- gaseous WH6⁻, doublet, anion of: tungsten hexahydride: ωB97X-D3(BJ) minimum W–H distance between central atom and ligand 1.737 Å, max. central atom-ligand distance d(W-H) 1.783 Å, smallest ∠(H–W–H) 67 °, maximum H-W-H angle 150 °